First-principles data

Crystal; Symmetry; Theory; Rigidity modulus [GPa]; Young's modulus E [GPa]; Poisson's coefficient ν; Volumetric mass density [g/cm^3]; Incompressibility K [GPa]; Universal elastic anisotropy index
GaN₂STi₄; P6̄m2; r²SCAN; 119; 290; 0.22; 5.32; 176; 0.08
AgBaScSeTe₂; Cmcm; r²SCAN+rVV10; 26.5; 67.1; 0.26; 6.08; 47.1; 0.13
Dy₂OS₂; P2₁/c; r²SCAN; 47.8; 124; 0.29; 7.01; 98.7; 0.23
pyrochlore gadolinium hafnate; -; r²SCAN; 101; 257; 0.27; 8.90; 182; 0.01